Simulation summary

VASP (PBE, full mesh) gives O in 2 µm of silicon, doped to 1.2e15 cm⁻³ an Et − Ev of the first level of 0.900 eV, an E_CBM − E(last level) of 0.254 eV and a log10(J_dark) of -19.7 A/cm².